First-principles data

1. Y8SnBi3Te4 [R-3m]: r2SCAN+rVV10 principal EFG component Vzz at the Sn site 1.29 ×10²¹ V/m², Sn-site field-gradient asymmetry parameter 0.00, principal EFG component Vzz at the Bi site 3.92 ×10²¹ V/m², Bi-site field-gradient asymmetry parameter 0.38, Bi quadrupolar coupling magnitude 40.0 MHz, highest nuclear quadrupole resonance frequency of bismuth 6.59 MHz
2. ScTaRh2 [P4/mmm]: r2SCAN meta-GGA principal EFG component Vzz at the Sc site -1.26 ×10²¹ V/m², Sc-site field-gradient asymmetry parameter 0.00, Sc quadrupolar coupling magnitude 6.68 MHz, highest nuclear quadrupole resonance frequency of scandium 1.43 MHz, principal EFG component Vzz at the Ta site -1.15 ×10²¹ V/m², Ta-site field-gradient asymmetry parameter 0.00
3. ScHfFe2Al4 [Pm]: r2SCAN meta-GGA principal EFG component Vzz at the Sc site -2.40 ×10²¹ V/m², Sc-site field-gradient asymmetry parameter 0.08, Sc quadrupolar coupling magnitude 12.8 MHz, highest nuclear quadrupole resonance frequency of scandium 2.73 MHz, principal EFG component Vzz at the Hf site -17.9 ×10²¹ V/m², Hf-site field-gradient asymmetry parameter 0.02
4. CsUSe2F [P21/m]: r2SCAN+rVV10 principal EFG component Vzz at the Cs site -2.52 ×10²¹ V/m², Cs-site field-gradient asymmetry parameter 0.12, Cs quadrupolar coupling magnitude 0.209 MHz, highest nuclear quadrupole resonance frequency of cesium 0.045 MHz, principal EFG component Vzz at the F site 2.06 ×10²¹ V/m², F-site field-gradient asymmetry parameter 0.10
5. KLiIrBr6 [P-31c]: r2SCAN+rVV10 principal EFG component Vzz at the K site -1.04 ×10²¹ V/m², K-site field-gradient asymmetry parameter 0.34, K quadrupolar coupling magnitude 1.52 MHz, highest nuclear quadrupole resonance frequency of potassium 0.773 MHz, principal EFG component Vzz at the Li site 0.02 ×10²¹ V/m², principal EFG component Vzz at the Br site 45.3 ×10²¹ V/m²
6. Cs3RbNa2As2 [P3m1]: r2SCAN+rVV10 principal EFG component Vzz at the Rb site 0.00 ×10²¹ V/m²
7. BaSrAuN [Cmcm]: r2SCAN+rVV10 principal EFG component Vzz at the Ba site 11.6 ×10²¹ V/m², Ba-site field-gradient asymmetry parameter 0.30, Ba quadrupolar coupling magnitude 66.2 MHz, highest nuclear quadrupole resonance frequency of barium 33.6 MHz, principal EFG component Vzz at the Sr site -10.1 ×10²¹ V/m², Sr-site field-gradient asymmetry parameter 0.08
8. MnZrSe3 [P21/m]: r2SCAN+rVV10 principal EFG component Vzz at the Mn site -1.24 ×10²¹ V/m², Mn-site field-gradient asymmetry parameter 0.47, Mn quadrupolar coupling magnitude 9.92 MHz, highest nuclear quadrupole resonance frequency of manganese 2.86 MHz, principal EFG component Vzz at the Zr site 1.62 ×10²¹ V/m², Zr-site field-gradient asymmetry parameter 0.72
9. SrNiPdZn [R3m]: r2SCAN meta-GGA principal EFG component Vzz at the Zn site 7.95 ×10²¹ V/m², Zn-site field-gradient asymmetry parameter 0.00, Zn quadrupolar coupling magnitude 23.4 MHz, highest nuclear quadrupole resonance frequency of zinc 7.03 MHz
10. Ba2CuAlF9 [P21]: r2SCAN+U principal EFG component Vzz at the Cu site 26.8 ×10²¹ V/m², Cu-site field-gradient asymmetry parameter 0.73, Cu quadrupolar coupling magnitude 142 MHz, highest nuclear quadrupole resonance frequency of copper 77.3 MHz, principal EFG component Vzz at the Al site -0.99 ×10²¹ V/m², Al-site field-gradient asymmetry parameter 0.61
11. Y5SeS4 [C2/m]: r2SCAN meta-GGA principal EFG component Vzz at the Se site 1.32 ×10²¹ V/m², Se-site field-gradient asymmetry parameter 0.04
12. C32H16Cl2GeN8 [P-1]: r2SCAN+rVV10 principal EFG component Vzz at the Ge site 4.95 ×10²¹ V/m², Ge-site field-gradient asymmetry parameter 0.26, Ge quadrupolar coupling magnitude 23.4 MHz, highest nuclear quadrupole resonance frequency of germanium 3.89 MHz, principal EFG component Vzz at the Cl site 16.5 ×10²¹ V/m², Cl-site field-gradient asymmetry parameter 0.04
13. Fe2AlGe [P4/mmm]: r2SCAN meta-GGA principal EFG component Vzz at the Ge site 2.29 ×10²¹ V/m², Ge-site field-gradient asymmetry parameter 0.54, Ge quadrupolar coupling magnitude 10.9 MHz, highest nuclear quadrupole resonance frequency of germanium 1.77 MHz
14. K2FeO3 [C2/c]: r2SCAN+U principal EFG component Vzz at the K site 2.39 ×10²¹ V/m², K-site field-gradient asymmetry parameter 0.63, K quadrupolar coupling magnitude 3.48 MHz, highest nuclear quadrupole resonance frequency of potassium 1.85 MHz, principal EFG component Vzz at the Fe site -4.66 ×10²¹ V/m², Fe-site field-gradient asymmetry parameter 0.74
15. AgCoF3 [R-3c]: r2SCAN+U principal EFG component Vzz at the Ag site 5.91 ×10²¹ V/m², Ag-site field-gradient asymmetry parameter 0.00, principal EFG component Vzz at the Co site 9.26 ×10²¹ V/m², Co-site field-gradient asymmetry parameter 0.00, Co quadrupolar coupling magnitude 94.0 MHz, highest nuclear quadrupole resonance frequency of cobalt 20.1 MHz
16. Mn2Pt8P [P4/mmm]: r2SCAN meta-GGA principal EFG component Vzz at the Mn site 0.06 ×10²¹ V/m², Mn-site field-gradient asymmetry parameter 0.00, Mn quadrupolar coupling magnitude 0.459 MHz, highest nuclear quadrupole resonance frequency of manganese 0.138 MHz, principal EFG component Vzz at the P site 1.38 ×10²¹ V/m², P-site field-gradient asymmetry parameter 0.00
17. FeRh3Ir12 [P4/mmm]: r2SCAN meta-GGA principal EFG component Vzz at the Fe site 0.57 ×10²¹ V/m², Fe-site field-gradient asymmetry parameter 0.47
18. Zr2In3 [P4/m]: r2SCAN meta-GGA principal EFG component Vzz at the Zr site -4.92 ×10²¹ V/m², Zr-site field-gradient asymmetry parameter 0.83, Zr quadrupolar coupling magnitude 21.0 MHz, highest nuclear quadrupole resonance frequency of zirconium 5.70 MHz
19. YMn3Si2 [C2/m]: r2SCAN meta-GGA principal EFG component Vzz at the Y site -2.94 ×10²¹ V/m², Y-site field-gradient asymmetry parameter 0.14
20. LaRh5Sb2 [Immm]: r2SCAN meta-GGA principal EFG component Vzz at the La site 6.95 ×10²¹ V/m², La-site field-gradient asymmetry parameter 0.68, La quadrupolar coupling magnitude 34.6 MHz, highest nuclear quadrupole resonance frequency of lanthanum 7.06 MHz, principal EFG component Vzz at the Sb site 12.1 ×10²¹ V/m², Sb-site field-gradient asymmetry parameter 0.27
21. Ba2CaCoV2F14 [C2/c]: r2SCAN+U principal EFG component Vzz at the V site -9.08 ×10²¹ V/m², V-site field-gradient asymmetry parameter 0.29, V quadrupolar coupling magnitude 11.4 MHz, highest nuclear quadrupole resonance frequency of vanadium 2.42 MHz
22. CeCoC2 [Cc]: r2SCAN meta-GGA principal EFG component Vzz at the Co site 3.41 ×10²¹ V/m², Co-site field-gradient asymmetry parameter 0.97, Co quadrupolar coupling magnitude 34.6 MHz, highest nuclear quadrupole resonance frequency of cobalt 6.67 MHz
23. Y2Fe3Ir2B4 [Fmmm]: r2SCAN meta-GGA principal EFG component Vzz at the Y site -8.89 ×10²¹ V/m², Y-site field-gradient asymmetry parameter 0.05, principal EFG component Vzz at the B site 0.80 ×10²¹ V/m², B-site field-gradient asymmetry parameter 0.49, B quadrupolar coupling magnitude 0.781 MHz, highest nuclear quadrupole resonance frequency of boron 0.406 MHz
24. Y2ScRh3 [Cmmm]: r2SCAN meta-GGA principal EFG component Vzz at the Y site 1.12 ×10²¹ V/m², Y-site field-gradient asymmetry parameter 0.59, principal EFG component Vzz at the Sc site 0.80 ×10²¹ V/m², Sc-site field-gradient asymmetry parameter 0.64, Sc quadrupolar coupling magnitude 4.26 MHz, highest nuclear quadrupole resonance frequency of scandium 0.874 MHz
25. La8As3P3N [R-3m]: r2SCAN+rVV10 principal EFG component Vzz at the N site -0.06 ×10²¹ V/m², N-site field-gradient asymmetry parameter 0.00, N quadrupolar coupling magnitude 0.029 MHz, highest nuclear quadrupole resonance frequency of nitrogen 0.022 MHz
26. MgAg14Al [Amm2]: r2SCAN meta-GGA principal EFG component Vzz at the Al site -0.49 ×10²¹ V/m², Al-site field-gradient asymmetry parameter 0.70, Al quadrupolar coupling magnitude 1.73 MHz, highest nuclear quadrupole resonance frequency of aluminum 0.482 MHz
27. Ta2Se [P4/nmm]: r2SCAN+rVV10 principal EFG component Vzz at the Se site 6.57 ×10²¹ V/m², Se-site field-gradient asymmetry parameter 0.00
28. LiTa3O8 [C2/c]: r2SCAN meta-GGA principal EFG component Vzz at the Li site -0.027 ×10²¹ V/m², Li-site field-gradient asymmetry parameter 0.89, Li quadrupolar coupling magnitude 0.026 MHz, highest nuclear quadrupole resonance frequency of lithium 0.015 MHz
29. Ba2CaCuMn2F14 [C2/c]: r2SCAN+U principal EFG component Vzz at the Ba site 4.36 ×10²¹ V/m², Ba-site field-gradient asymmetry parameter 0.28, Ba quadrupolar coupling magnitude 24.9 MHz, highest nuclear quadrupole resonance frequency of barium 12.6 MHz, principal EFG component Vzz at the Ca site -1.89 ×10²¹ V/m², Ca-site field-gradient asymmetry parameter 1
30. RbGdSiS4 [Pnma]: r2SCAN+rVV10 principal EFG component Vzz at the Rb site 3.08 ×10²¹ V/m², Rb-site field-gradient asymmetry parameter 0.09, Rb quadrupolar coupling magnitude 9.94 MHz, highest nuclear quadrupole resonance frequency of rubidium 4.98 MHz, principal EFG component Vzz at the Gd site 12.6 ×10²¹ V/m², Gd-site field-gradient asymmetry parameter 0.89
31. Ti5Ta2Pd [Fmm2]: r2SCAN meta-GGA principal EFG component Vzz at the Ta site 22.2 ×10²¹ V/m², Ta-site field-gradient asymmetry parameter 0.35, Ta quadrupolar coupling magnitude 1700 MHz, highest nuclear quadrupole resonance frequency of tantalum 360 MHz, principal EFG component Vzz at the Pd site -1.18 ×10²¹ V/m², Pd-site field-gradient asymmetry parameter 0.99
32. K2TlSbI6 [R3]: r2SCAN+rVV10 principal EFG component Vzz at the Tl site 2.52 ×10²¹ V/m², Tl-site field-gradient asymmetry parameter 0.00, principal EFG component Vzz at the Sb site 0.112 ×10²¹ V/m², Sb-site field-gradient asymmetry parameter 0.00, Sb quadrupolar coupling magnitude 1.47 MHz, highest nuclear quadrupole resonance frequency of antimony 0.441 MHz